cuprite (Cu₂O), Rh-for-Cu substitution (RhCu) by r2SCAN meta-GGA -> distance from the Rh atom to its nearest neighbour, O (charge +1) 1.99 Å, displacement of the Rh atom from the lattice site (charge +1) 0.01 Å, distance from the Rh atom to its nearest neighbour, O (charge -1) 2.07 Å, displacement of the Rh atom from the lattice site (charge -1) 0.00 Å